First-principles data

r2SCAN meta-GGA predicts that PbSn₂Se₂Te in #156 has a computed largest gap near EF of 0.411 eV and a computed ε(lowest unoccupied) − ε(highest occupied) of 0.411 eV.